[rev-vdW-DF2] Sc(Me-amd)3 adsorbed on Al/Sc-terminated Al3Sc(111) precovered with 10.3 Sc per nm², 2.03 nm² cell, Me-amd: N,N'-dimethylacetamidinate (remark: the surface itself rearranges): length of the longest Sc-N bond within the adsorbed species = 2.48 angstrom, length of the longest C-N bond within the adsorbed species = 1.51 angstrom, d(C–C) in the adsorbate = 1.53 angstrom, carbon–hydrogen bond length in the adsorbate = 1.14 angstrom